Simulation summary

Calculations on a Ga atom (in C2H6Ga; bonded to H and C, and to 2 O of the surface) of the adsorbed product of the step O-GaEt2* → O-GaHEt* + CH2=CH2 (earlier: GaEt3 binds at O-H and loses Et as C2H6) on α-cristobalite SiO2(101) with 4.9 Q³ silanols/nm² (θ = 0.61 nm⁻²) with r2SCAN+rVV10 (remark: the product may have lower forms) yield a bond length Ga-H of 1.56 Å, a bond length Ga-C of 1.95 Å, a shortest bond length Ga-O (to the surface) of 1.84 Å, a longest bond length Ga-O (to the surface) of 2.19 Å and a height above the adsorbate-free surface's top heavy atom of 1.0 Å.